DFT results

With r²SCAN, we obtain for Cu segregant at the coincidence interface between Mo(110) and β-Si3N4(0001) (solute at the most compressed of the Mo sites, 1.05 nm² of interface per solute, matching 15:2 surface unit cells, rotated 19.5°, Si3N4 at 3.6% and 1.5% strain) (remark: not checked against measurements; an idealized interface, with no sites tried inside the Si3N4) a dopant or impurity segregation energy, bulk Mo substitutional site as zero (negative if trapped) of 0.12 eV.

With r²SCAN, we obtain for an interstitial Cl atom (Cl_i) in Si2 Ta1 (P6222) (remark: not checked against measurements; a host atom left its site as it relaxed) a ΔE_f relative to the most stable Cl site (Ta-rich limit set by E_f = 0 for a native defect) of 4.91 eV, a ΔE_f relative to the most stable Cl site (Si-rich limit set by E_f = 0 for a native defect) of 4.14 eV and a formation energy relative to the most stable Cl site, at the midpoint of the chemical potential range of 3.87 eV.